DFT results

Compound  Method  Remark  Result
amorphous Ti0.6Zn0.4O1.37N0.15 on GaN  r2SCAN with hybrid band edges  a learned potential made the glass; this method failed a lab check: barrier for electrons  ΔE_c (insulator relative to the semiconductor) 0.784 eV
TiSi/Si(110) Schottky contact, with Sc segregation  r2SCAN with HSE06 band edges  this method failed its lab check  electron barrier height 0.42 eV; hole barrier height 0.70 eV
Ta2C(0001)/BeO(0001)A contact  r2SCAN+rVV10 with HSE06 band edges  this method failed a lab check: a barrier's change between two metals on one substrate  electron barrier height 4.17 eV; hole barrier height 5.43 eV
BaGe6/3C-SiC(100) Schottky contact  r2SCAN with HSE06 band edges  this method failed its lab check  electron barrier height 0.48 eV; hole barrier height 1.74 eV